Calculated properties

1. Ba3Zn2Sn7 (Cmmm): r2SCAN meta-GGA computed energy gap including spin-orbit interaction 0.00 eV